Q: What does PBE0-D3(BJ) give for the gas-phase reaction HfCl4(AsH3) → HfCl4 + AsH3?
A: The Hf-As distance to the leaving ligand in the reactant is 2.972 Å, the total Wiberg-Mayer bond order to the leaving ligand is 0.33, the relaxed force constant of the bond that breaks is 37 N/m, the Bader charge on the leaving ligand in the reactant is 0.09 e and the electronic dissociation energy to unrelaxed fragments is 63 kJ/mol.

Q: What does PBE0-D3(BJ) give for the gas-phase reaction Hf(NMe2)4(AsH3) → Hf(NMe2)4 + AsH3 (remark: a ligand is only loosely held)?
A: The Hf-As distance to the leaving ligand in the reactant is 3.982 Å, the total Wiberg-Mayer bond order to the leaving ligand is 0.02, the Bader charge on the leaving ligand in the reactant is 0.00 e and the electronic dissociation energy to unrelaxed fragments is 24 kJ/mol.